First-principles data

1. Ru substituting for Al at the Σ5 (310)[001] symmetric tilt grain boundary in CsCl-type RuAl, one antisite atom per 0.84 nm²: r2SCAN meta-GGA (remark: not checked against measurements) energy change on moving the solute from a substitutional site in bulk RuAl to the most stable segregation site -0.43 eV
2. P in place of Al at the RuAl(110) / TiN(111) (Ti-terminated) coincidence interface, one solute atom per 1.64 nm², matched at 13:21 surface cells, rotated by 11.3°, TiN strained by 1.7% and -1.2%: DFT (PBEsol) (remark: not checked against measurements; an idealized interface, with no sites tried inside the TiN) energy change on moving the solute from a substitutional site in bulk RuAl to the most stable segregation site -0.66 eV